Calculated properties

* In_6/GaAs(110) (clean surface), lowest flat-lying form: r2SCAN+rVV10 (remark: the flat form isn't level) d_min(In-In) in the cluster 2.92 Å, min. distance to a surface gallium atom 2.72 Å, sum of the Bader charges of the cluster atoms 1.65 e, ms of the cluster (Hirshfeld, net) 0.0 μ_B, E_adh, frozen free-cluster reference (positive = bound) 7.28 eV
* In_4 cluster on clean Si-Co-Si-trilayer-terminated CoSi2(111), lowest flat-lying form: r2SCAN+rVV10 d_min(In-In) in the cluster 3.79 Å, min. distance to a surface silicon atom 2.90 Å, sum of the Bader charges of the cluster atoms 1.51 e, ms of the cluster (Hirshfeld, net) 0.0 μ_B, E_adh, frozen free-cluster reference (positive = bound) 10.79 eV